Simulation summary

At the DFT (PBE) level, ZrVB4 (Immm) (remark: doubtful: it includes the strain energy of another functional's geometry) shows an energy of mixing from ZrB2 and VB2 in the P6/mmm structure of 95.13 meV/atom.